DFT results

Os₂ScY₄Mg (R-3m, No. 166), at p = 4.5 GPa / DFT-PBEsol / density of states N(E) averaged over approximately EF ± 0.2 eV 0.807 states/eV per atom
Ba2RuTaO6 (P4/mmm) / DFT-r2SCAN / density of states N(E) averaged over approximately EF ± 0.2 eV 0.208 states/eV per atom / degree of spin polarisation around EF -76.78 % / largest atomic spin magnetic moment 0.831 μB
GeGa₂Te₄, two-dimensional (2D) nanosheet, cell parameters taken from GeSb₂Te₄ / DFT-PBEsol / density of states N(E) averaged over approximately EF ± 0.2 eV 0.356 states/eV per atom
ordered Hf₀.₇₅Ti₀.₂₅N (Pm-3m, No. 221), +2.4% uniaxial strain parallel to [111] / DFT-r2SCAN / density of states N(E) averaged over approximately EF ± 0.2 eV 0.358 states/eV per atom
PtIn2 (Fm-3m) / DFT-r2SCAN / density of states N(E) averaged over approximately EF ± 0.2 eV 0.364 states/eV per atom / Fermi velocity averaged over the Fermi surface 11.90 10⁵ m/s / GH 31.32 GPa / Young's modulus (Voigt–Reuss–Hill average) 85.66 GPa / elastic stiffness constant C11 145.9 GPa / elastic stiffness constant C12 88.45 GPa
Fe₃VN (Pm-3m, No. 221) / rSCAN (remark: doubtful) / density of states N(E) averaged over approximately EF ± 0.2 eV 0.623 states/eV per atom / degree of spin polarisation around EF -69.25 % / largest atomic spin magnetic moment 2.275 μB
Al₂RhIr (P4/mmm, No. 123) / DFT (LDA) / density of states N(E) averaged over approximately EF ± 0.2 eV 0.269 states/eV per atom / Fermi velocity averaged over the Fermi surface 4.567 10⁵ m/s
D019 Ti3Sn (P63/mmc) / DFT-PBEsol / density of states N(E) averaged over approximately EF ± 0.2 eV 1.029 states/eV per atom
YLa (P6₃/mmc, No. 194), at p = 4 GPa / SCAN / density of states N(E) averaged over approximately EF ± 0.2 eV 1.101 states/eV per atom
ZnCr₄SiC₂ (P-6m2, No. 187), (0001) plane strained biaxially by -0.8% / DFT-PBE / density of states N(E) averaged over approximately EF ± 0.2 eV 0.691 states/eV per atom
NiPtIr₂Si₄ (Pm, No. 6), (100) plane strained biaxially by -1% / AM05 / density of states N(E) averaged over approximately EF ± 0.2 eV 0.242 states/eV per atom / energy difference ΔE with respect to the unstrained lattice 3.424 meV/atom / half-trace of the in-plane stress tensor (compression negative) -3.955 GPa
MoN (P6₃/mmc, No. 194) / DFT-r2SCAN / density of states N(E) averaged over approximately EF ± 0.2 eV 0.355 states/eV per atom / total energy with respect to the WC structure type -93.36 meV/atom
TiS2 (P-3m1) / DFT (LDA) / density of states N(E) averaged over approximately EF ± 0.2 eV 0.215 states/eV per atom / Fermi velocity averaged over the Fermi surface 3.913 10⁵ m/s
NiFeW₄B₄ (C2/m, No. 12), (100) plane strained biaxially by -1.5% / DFT-PBEsol / density of states N(E) averaged over approximately EF ± 0.2 eV 0.379 states/eV per atom / energy difference ΔE with respect to the unstrained lattice 10.31 meV/atom / half-trace of the in-plane stress tensor (compression negative) -10.88 GPa
Bi₂PbHg (P3m1, No. 156) / DFT-r2SCAN / density of states N(E) averaged over approximately EF ± 0.2 eV 0.287 states/eV per atom
Pd (Fm-3m) / DFT-r2SCAN / density of states N(E) averaged over approximately EF ± 0.2 eV 2.079 states/eV per atom / Fermi velocity averaged over the Fermi surface 2.860 10⁵ m/s
CdAg₂Au (P3m1, No. 156) / DFT-PBE / density of states N(E) averaged over approximately EF ± 0.2 eV 0.299 states/eV per atom / Fermi velocity averaged over the Fermi surface 11.01 10⁵ m/s / ħω_p (directional average) 7.853 eV / ħω_p,ab 7.838 eV / c-axis Drude plasma frequency 7.882 eV / directionally averaged resistivity–mean free path product 10.10 10⁻¹⁶ Ω m²
MoNi (P4/mmm, No. 123), cell parameters taken from NiCu / rSCAN / density of states N(E) averaged over approximately EF ± 0.2 eV 0.839 states/eV per atom / Fermi velocity averaged over the Fermi surface 4.921 10⁵ m/s / largest atomic spin magnetic moment 0.000 μB
AgCuSn2 (P4mm) / DFT (LDA) / density of states N(E) averaged over approximately EF ± 0.2 eV 0.449 states/eV per atom / Fermi velocity averaged over the Fermi surface 8.670 10⁵ m/s
MgGePSb (R3m) / vdW-DF-cx / density of states N(E) averaged over approximately EF ± 0.2 eV 0.575 states/eV per atom
ilmenite-type SnMnO₃, sheared by +1.5% between the [11-20] and [0001] axes / DFT-PBEsol (remark: not the ground state; doubtful) / density of states N(E) averaged over approximately EF ± 0.2 eV 0.037 states/eV per atom / degree of spin polarisation around EF 86.56 %
Ag, at p = 3 GPa / DFT (LDA) / density of states N(E) averaged over approximately EF ± 0.2 eV 0.259 states/eV per atom / Fermi velocity averaged over the Fermi surface 14.29 10⁵ m/s / ħω_p (directional average) 9.315 eV / directionally averaged resistivity–mean free path product 8.207 10⁻¹⁶ Ω m²; vs observed: Ag (Fm-3m) at ambient pressure: plasma energy 9.2 eV (optical constants)
AlScIn₂O₆ (P4/mmm, No. 123) / DFT-PBE / density of states N(E) averaged over approximately EF ± 0.2 eV 0.390 states/eV per atom
GdScSb4 (Amm2) / DFT-PBE / density of states N(E) averaged over approximately EF ± 0.2 eV 0.618 states/eV per atom / degree of spin polarisation around EF -20.07 % / largest atomic spin magnetic moment 6.728 μB
TaSTe (P-6m2, No. 187) / rev-vdW-DF2 / density of states N(E) averaged over approximately EF ± 0.2 eV 1.105 states/eV per atom
Ti3MoN2 (Imm2) / DFT-r2SCAN / density of states N(E) averaged over approximately EF ± 0.2 eV 0.665 states/eV per atom
Ag6InSi (P4/mmm), +1% biaxial strain in the (001) plane / DFT-r2SCAN / density of states N(E) averaged over approximately EF ± 0.2 eV 0.291 states/eV per atom / energy difference ΔE with respect to the unstrained lattice 0.539 meV/atom / half-trace of the in-plane stress tensor (compression negative) 0.730 GPa
CrMoB8 (C2/m), +1% biaxial strain in the (010) plane / r²SCAN+rVV10 / density of states N(E) averaged over approximately EF ± 0.2 eV 0.085 states/eV per atom
Fe₃Mn (P4/mmm, No. 123), (100) plane strained biaxially by +2% / DFT-PBEsol / density of states N(E) averaged over approximately EF ± 0.2 eV 1.007 states/eV per atom / Fermi velocity averaged over the Fermi surface 2.577 10⁵ m/s / degree of spin polarisation around EF 41.17 % / largest atomic spin magnetic moment 2.343 μB / energy difference ΔE with respect to the unstrained lattice 7.872 meV/atom / half-trace of the in-plane stress tensor (compression negative) 5.683 GPa
ordered W₀.₅Mo₀.₅Ge₀.₅Si₁.₅ (Cm, No. 8), [100] axis strained by +4.5%, remaining dimensions unchanged / DFT-PBEsol / density of states N(E) averaged over approximately EF ± 0.2 eV 0.182 states/eV per atom / energy difference ΔE with respect to the unstrained lattice 37.17 meV/atom / uniaxial tensile stress (negative in compression) 17.95 GPa
Ca3Hf3Al2C2 (P-4m2) / DFT-r2SCAN / density of states N(E) averaged over approximately EF ± 0.2 eV 0.293 states/eV per atom
Heusler SnMnNi₂ (Fm-3m, No. 225), (111) plane strained biaxially by +0.8% / rSCAN / density of states N(E) averaged over approximately EF ± 0.2 eV 0.508 states/eV per atom / Fermi velocity averaged over the Fermi surface 5.667 10⁵ m/s / degree of spin polarisation around EF -22.72 % / largest atomic spin magnetic moment 3.847 μB